Computed values

DFT-HSE06 predicts that Li3GaGeSe5 (Cc) has a calculated least direct gap of 2.68 eV and a calculated band gap with spin-orbit coupling of 2.59 eV.

DFT-r2SCAN predicts that trigonal SrVTeO6 (#149) has a shear modulus of 44 GPa and a Young's modulus of 117 GPa.

DFT-r2SCAN predicts that interstitial helium in rhombohedral Ni4Ge3P9 (#148) has a binding energy of one added He atom of -0.17 eV, a volume that one added He atom takes up of 1.0 Å³ and a change of the cell's net moment with one He atom added of 0.00 μB.

DFT-r2SCAN predicts that cubic Zr3Zn17 (#204) has an energy of formation of -0.2 eV per atom.

DFT-r2SCAN predicts that triclinic CoSc10AlTa2Nb10O48 (#1) has a density of 5.23 g/cm³, an energy above competing phases of 18 meV/atom and a cohesive energy of 6.93 eV/atom.

LDA against the same mixture relaxed again gives monoclinic Pt3Rh6Se16 (#10) (compare: mixture) an energy in LDA above the mixture of its competing phases of 54 meV per atom.

DFT-r2SCAN gives the (100) surface of Zr24GeO47 (P1) a surface energy of 1.4 J/m².

DFT-r2SCAN predicts that rhombohedral CeYN2 (#166) has a density of 6.89 g/cm³, an energy above competing phases of 13 meV/atom, a cohesive energy of 6.23 eV/atom and a states at Fermi level of 0.45 per eV per atom.